First-principles data

BaCoAm2S5 in I4/mcm / r²SCAN / barium electric field gradient (V_zz): -3.07 ×10²¹ V/m² / Ba quadrupolar asymmetry parameter η_Q: 0.00 / size of the Ba NMR quadrupolar coupling C_Q: 17.5 MHz / maximum barium nuclear quadrupole resonance (NQR) frequency: 8.75 MHz / cobalt electric field gradient (V_zz): -8.37 ×10²¹ V/m² / Co quadrupolar asymmetry parameter η_Q: 0.00
Sc₂VGaN in P4/mmm / r²SCAN / average Bader volume per Sc atom: 10.9 Å^3 / average Bader volume per V atom: 13.9 Å^3 / average Bader volume per Ga atom: 28.6 Å^3 / average Bader volume per N atom: 12.6 Å^3
CuCrV4O12 in C2 / r²SCAN+U / m_h* (4° from a): 15 m_0 / hole effective mass along the b axis: 19 m_0 / hole effective mass at 4° from the normal to the ab plane: 36 m_0
HgCd2In2Br6 in P2/m / r²SCAN+rVV10 / mercury 5d density of states at the Fermi energy per eV per mercury atom: 0.001 / cadmium 4d density of states at the Fermi energy per eV per cadmium atom: 0.00 / indium 5s density of states at the Fermi energy per eV per indium atom: 0.040 / indium 5p density of states at the Fermi energy per eV per indium atom: 0.088 / bromine 4p density of states at the Fermi energy per eV per bromine atom: 0.007